First-principles data

Task: estimate the AM05 result for the point defect Sn(Ga) in a sheet of GaTeCl (1 in 12).
Answer: ionization potential (IP) 5.33 eV

Q: What does PBE+D3(BJ) give for a sheet of WMo3S8 (Pm) (1 layer)?
A: The mean NN distance is 2.403 Å, the thickness between the outermost atoms is 3.143 Å, the lattice constant a is 3.154 Å and the b is 10.93 Å.

Task: estimate the DFT (PBE) result for a (010)-oriented surface of orthorhombic magnesium germanium nitride (16.6 Å film).
Answer: surface energy σ 1.62 J m-2

Q: What does PBE0@PBE give for GaAl3As4 (Pm)?
A: The calculated largest eigenvalue gap in the neighborhood of the Fermi level is 2.372 eV and the calculated energy gap between occupied and unoccupied states is 2.372 eV.
In the lab, Ga0.25Al0.75As (alloy, F-43m) shows a band gap of 2.0 eV (300 K, indirect, Schottky barrier photoresponse).

Q: What does DFT (r2SCAN) give for the (100) surface of Sn3Si2CGe4 (Imm2) (8.0 Å film)?
A: The calculated energy band gap is 0.00 eV.

Q: What does DFT (PBE) give for a (010)-oriented surface of Ge2N2O (Cmc21) (5.8 Å film)?
A: The calculated smallest valence-to-conduction band gap at the same k-point is 1.498 eV.

Q: What does DFT (PBEsol) give for CaSnSiO5 (C2/c)?
A: The calculated energy band gap is 3.41 eV.

Q: What does DFT (PBEsol) give for SnSi5C6 (R3)?
A: The lattice constant a is 5.466 Å and the lattice constant c is 15.53 Å.

Q: What does DFT (PBEsol) give for the (11-20) surface of LiGdSe2 (R-3m) (6.1 Å film)?
A: The ionization potential (IP) is 4.20 eV.

Q: What does PBE+D3(BJ) give for the point defect S(N) (site 2 of 4) in In5GaN6 (Pmm2) (1 in 12) (remark: doubtful: it includes the strain energy of another functional's geometry)?
A: The energy of substitution is -0.09 eV.

Task: estimate the DFT (PBEsol) result for the (11-20) surface of AuAg (P-6m2) (7.2 Å film).
Answer: mean NN distance 2.771 Å, extent of the slab's atomic coordinates along the surface normal 5.633 Å and minimum interatomic distance 2.739 Å

Task: estimate the Stillinger-Weber (force field) result for Cd4TeSSe2 (Cm).
Answer: transverse elastic wave velocity in the polycrystal 2.278 km s⁻¹ and Debye temperature from elastic constants 247.1 K

Q: What does BLYP give for the point defect Va(Ge)^0 (next to 3 Si and 1 Sn) in SnGe5Si2 (P3m1) (32-atom cell, from the pure elements)?
A: The ΔE_f is 1.39 eV.

Task: estimate the optB88-vdW result for a (010)-oriented surface of InGa2P3 (Imm2) (5.9 Å film) (remark: doubtful: it includes the strain energy of another functional's geometry).
Answer: surface energy σ 0.92 J m-2

Task: estimate the DFT (PBEsol) result for the point defect Te(S) (8-fold site) in RbCu4S3 (P4/mmm) (1 in 12).
Answer: lattice constant a 3.862 Å, lattice constant c 9.542 Å, mean dopant–neighbour distance over the 8 closest atoms 2.645 Å and per-atom volume change ΔV/V_0 2.727 %

Q: What does DFT (LDA) give for a (11-20)-oriented surface of CoNiSi4 (R-3m) (7.5 Å film)?
A: The DOS within ~0.2 eV of E_F is 0.437 states/eV per atom.

Task: estimate the rev-vdW-DF2 result for a two-dimensional (2D) nanosheet of CdTeMoO6 (P-421m) (1 layer).
Answer: mean NN distance 1.878 Å, thickness between the outermost atoms 7.874 Å and lattice constant a 5.288 Å

Q: What does optB86b-vdW give for a (0001)-oriented surface of Mn3Fe4 (R-3m) (11.2 Å film) (remark: doubtful)?
A: The net magnetic moment μ is 0.99 μ_B/atom.

Q: What does SCAN give for the point defect Ga(Ge) in GeSi3 (R3m) (1 in 7) (remark: doubtful: it includes the strain energy of another functional's geometry)?
A: The energy of substitution is 0.80 eV.

Task: estimate the PBE0@PBE result for a (100) slab of Ga2Al3As5 (about 8 Å thick ({110} on the underlying cubic axes)).
Answer: ionization potential (IP) 5.96 eV

Q: What does PET-OMat-S (machine-learned potential) give for a neutral Ta vacancy (site 4 of 4) in TaSSe (P3m1) (36-atom cell, from the pure elements) (remark: doubtful: it includes the strain energy of another functional's geometry)?
A: The ΔE_f is 3.84 eV.

Q: What does HSE06@PBE give for a two-dimensional (2D) nanosheet of In4Se3S (Cm) (1 layer) (remark: doubtful)?
A: The ionization potential (IP) is 6.51 eV.

Q: What does PBE+U give for W3VO8 (Cm)?
A: The DOS within ~0.4 eV of E_F is 0.343 states/eV per atom.

Task: estimate the DFT (r2SCAN) result for a (11-20)-oriented surface of Ga2NAs (P3m1) (7.1 Å film) (remark: doubtful: it includes the strain energy of another functional's geometry).
Answer: surface energy σ 0.11 J m-2